First-principles data

| Compound | Space group | Theory | Remark | Result |
|---|---|---|---|---|
| cubic Cl6Fr2Te | Fm-3m | CAM-B3LYP | - | theoretical smallest direct gap 6.345 eV; median energy of the optical transitions 12.24 eV |
| orthorhombic Ca2N4SrW | Pmn21 | r2SCAN | - | onset of strong absorption (10 per μm) 3.648 eV; reflectance at 589 nm 17.27 %; refractive index at 589 nm 2.422; extinction coefficient at 589 nm 0.000; refractive index at 193 nm 2.323; extinction coefficient at 193 nm 1.427 |
| rhombohedral diiron triselenide | R-3 | PBEsol | - | net magnetic moment 0.38 μB per atom |
| Ta2W2Cu | I4/mmm | r2SCAN | - | density 16.54 g/cm³; mean distance to the nearest neighbour 2.717 Å; lattice constant a 3.205 Å; lattice constant c 15.51 Å; mean distance from the Cu site to its 8 nearest neighbours 2.704 Å |
| tetragonal AgAs2CuN4 | I-4 | MACE-MPA-0 (machine-learned potential) | without LO-TO splitting | highest zone-center phonon frequency 567 cm⁻¹ |
| rhombohedral Al3Mg2Rh | R-3m | PBEsol | - | elastic constant C33 225.1 GPa; elastic constant C44 69.22 GPa; Poisson's ratio (Hill average) 0.239; longitudinal speed of sound in a polycrystal 6.806 km/s; transverse speed of sound in a polycrystal 3.983 km/s; elastic Debye temperature 515.4 K |
| ScNb2In3 | Cmmm | PET-MAD-S 1.6 (machine-learned potential) | without LO-TO splitting | highest zone-center phonon frequency 236 cm⁻¹ |
| monoclinic GeHf3Si5 | C2 | HSE06 | - | volume 16.3 Å³ per atom |